DFT results

## Gd$_{3}$Sc$_{2}$S$_{7}$ (space group C2/m)
DFT (r2SCAN) results
theoretical density: 5.03 g/cm^3
ΔE vs. competing phases: 10 meV/atom
E$_{coh}$: 5.70 eV atom⁻¹
D(E$_{F}$): 0.13 per eV per atom

## Ca$_{2}$MnTaO$_{6}$ (space group P2$_{1}$/m)
DFT (r2SCAN) results
theoretical density: 5.82 g/cm^3
ΔE vs. competing phases: 10 meV/atom
E$_{coh}$: 6.27 eV atom⁻¹
experiment: CaMn0.5Ta0.5O3 (alloy, orthorhombic perovskite, Pnma): density 5.811 g/cm³ (X-ray density)